Formula & Symmetry & System & Functional & Remark & Energy relative to the ordered C2 structure [meV atom⁻¹] \\
\hline
ordered Mg₀.₅Cd₀.₅Te₀.₂₅Se₀.₇₅ & Pm, No. 6 & - & r²SCAN+D3(BJ)-ATM & doubtful: it includes the strain energy of another functional's geometry & 1.144 \\
ordered BeSiP₁.₅As₀.₅ & Fmm2, No. 42 & ordering with P1 symmetry, 67% of pairs unlike & DFT-PBEsol & - & 6.889 \\